* NiGe3P4 [I-42m]: GW (G0W0 from HSE06) computed energy band gap 0.39 eV
* Rb2MgPaS4 [P2/m, no. 10]: r2SCAN+rVV10 average Bader charge of Rb 0.79 e, average Bader charge of Mg 1.71 e, average Bader charge of Pa 2.24 e, average Bader charge of S -1.39 e
* BaSr2Ge [Cmcm]: r2SCAN N(EF) 0.28 per eV per atom, bare electronic specific heat coefficient γ 2.64 mJ/(mol K²)
* TiV3N4 [Pm-3m]: r2SCAN Curie–Weiss temperature -844 K
* ordered Mg0.5Zn0.5Au [P4/mmm, no. 123]: r2SCAN magnitude of the Au quadrupole coupling constant 69.3 MHz, highest ν_NQR(Au) 38.5 MHz
* Li3V5O8 [C2/m, no. 12]: r2SCAN+U shifted to the HSE06 gap direct absorption coefficient at 589 nm 6.4 per μm, ideal solar conversion efficiency of a 0.5 micron thick PV cell without phonon-assisted absorption 27.8 %
* Na2UF8 [I4/mmm, no. 139], substitutional Sm on the Na site (SmNa), in the growth that favours it most: r2SCAN with HSE06 band edges (remark: further charges may be stable) formation energy with the Fermi level at midgap 0.38 eV
* NbMnP [Pnma, no. 62]: r2SCAN ΔE (lowest non-altermagnetic order minus lowest altermagnetic order) 27 meV per magnetic atom
* FeCu3Zn4 [P4/mmm, no. 123]: r2SCAN + SOC magnetocrystalline anisotropy constant 0.063 MJ/m³, magnetocrystalline anisotropy energy 0.039 meV per magnetic atom
* TiCr2Co9 [R3m]: r2SCAN + SOC magnetocrystalline anisotropy constant -0.18 MJ/m³, magnetocrystalline anisotropy energy -0.014 meV per magnetic atom
* Bi3B5O12 [Pnma, no. 62]: r2SCAN+rVV10 and r2SCAN Fröhlich coupling constant α for holes 6.12
* V5Si3/Cd2SeTe(001): r2SCAN with HSE06 band edges (remark: this method failed its lab check) Schottky barrier Φn 0.03 eV, Schottky barrier Φp 1.07 eV
* vuagnatite (CaAlSiO4(OH)): r2SCAN (remark: signs depend on the cell's orientation) second-harmonic generation coefficient d14 0.06 pm/V
* Hf3Fe2Ir [P4/mmm, no. 123]: r2SCAN electric field gradient Vzz at Ir -12.4 ×10²¹ V/m², EFG asymmetry parameter η at the Ir site 0.00, magnitude of the Ir quadrupole coupling constant 246 MHz, highest ν_NQR(Ir) 123 MHz
* 1L Bi2Se3 in contact with Ti(0001): r2SCAN+rVV10 with HSE06 band edges (remark: the sheet didn't stay whole; this method failed a lab check: a barrier's change between two contacts, against spectra) Schottky barrier Φn -0.725 eV
* Ag2MgAsS4 [I-4, no. 82]: r2SCAN longitudinal wave speed cL 4.03 km s⁻¹, transverse sound velocity 1.28 km s⁻¹, average sound velocity 1.45 km s⁻¹, Debye characteristic temperature 152 K, minimum phonon thermal conductivity 0.45 W/m-K
* Pt2TiSn [Cmcm]: r2SCAN electric field gradient Vzz at Pt 13.9 ×10²¹ V/m², EFG asymmetry parameter η at the Pt site 0.52
* AgH3C5O3S [P-1, no. 2], at 300 K: r2SCAN a-axis lattice thermal conductivity 0.65 W/m-K, phonon thermal conductivity along b 0.89 W/m-K
* Ti0.7Al0.3O1.85 on Si3Ge: r2SCAN (remark: a learned potential made the glass; this method failed its lab check) insulator mass density ρ 3.023 g/cm3, relative permittivity of the insulating film at optical frequencies 3.773
* Ba2Lu2O5 [Ima2, no. 46]: GW (G0W0 from r2SCAN) computed energy band gap 4.38 eV
* Ba2SrIn [P4/mmm]: r2SCAN magnetization M 0.00 Bohr magnetons per atom
* TlHg2TcF6 [P21/m]: r2SCAN+rVV10 EFG asymmetry parameter η at the Tc site 0.12
* Ti3Co2 [P4/mmm, no. 123]: r2SCAN number of interstitial electrons per formula unit 0.10
* Hf2Ga/In2AsP(001): r2SCAN with HSE06 band edges (remark: this method failed its lab check) Schottky barrier Φn -0.05 eV